- M'-yttrium orthotantalate, +0.8% uniaxial strain along [100]: PBE longest O bond length in the first coordination shell 2.003 Å, average Poisson strain -0.270 %
- Pb2Si3C5 (C2): PBEsol (remark: doubtful) effective mass of electrons 0.29 m_0
- CaMgS2 (No. 166): PBE (remark: without LO-TO splitting) top zone-centre optical mode 307 1/cm
- WMoS4, isolated sheet, +1% uniaxial strain in its plane, at right angles to a shortest lattice vector: PBEsol ionization energy 5.88 eV